Formula, Space group, Case, Method, Remark, Result
Ti3Ru5, Cmmm, -, LDA, -, density of states within about 0.2 eV of the Fermi level 1.025 states/eV per atom
orthorhombic Ta-V-Ni-Cd compound TaV2Ni6Cd3, No. 65, -, GGA-PBEsol, -, volume 13.4 Å³ per atom
tetragonal Ag-Mg-Tl compound Ag4Mg5Tl, No. 123, -, r²SCAN, -, density of states within about 0.2 eV of the Fermi level 0.274 states/eV per atom
monoclinic Zn3CdHgSeTe4, No. 6, -, r²SCAN, -, shortest distance from Hg to its first shell of neighbours 2.783 Å; longest distance from Hg to its first shell of neighbours 2.810 Å
WC-type zirconium monotelluride, -, +1.5% axial strain in the [1-100] direction, v2-sregTM, "doubtful: the average over energy may be far from the value at the Fermi level itself, and can even change the other way", density of states within about 0.2 eV of the Fermi level 0.161 states/eV per atom
rhombohedral Y-Ru-Au compound Y2Ru3Au, No. 166, -, LDA, -, density of states within about 0.2 eV of the Fermi level 1.137 states/eV per atom
orthorhombic Ti3HfNb2GeSi2, No. 38, -, PET-MAD-S 1.6 (machine-learned potential), -, volume 16.4 Å³ per atom
monoclinic vanadium tin selenide (VSn2Se6), No. 12, +3% axial strain in the [010] direction, vdW-DF-C09, -, computed band gap 0.00 eV